Calculations on orthorhombic LaYAu2Ge2 [Imm2] with DFT-PBEsol yield an electronic DOS in a window of about ±0.4 eV centered on the Fermi energy of 0.470 states/eV per atom.
With v2-sregTM, we obtain for the (10-10) surface of Ni3Sn-type Ti3In (5.1 Å thick film) a vacuum work function of 4.00 eV.
With r2SCAN+rVV10, we obtain for a neutral Mo-on-Te antisite defect (Mo_Te) (site 2 of 4) in hexagonal MoTe2 [P-6m2] (simulation box of 48 atoms) an average outward displacement of the defect's nearest neighbors of -0.178 Å and a largest displacement magnitude among host-lattice atoms of 0.182 Å.
Calculations on Li incorporated on the vanadium sublattice (Li_V) in zircon LuVO4 (1 out of 6) with DFT-HSE06 yield a calculated energy of the lowest unoccupied state relative to the highest occupied state of 2.518 eV, a total spin magnetic moment of the cell of 4 Bohr magnetons and a maximum local spin moment of 0.730 Bohr magnetons.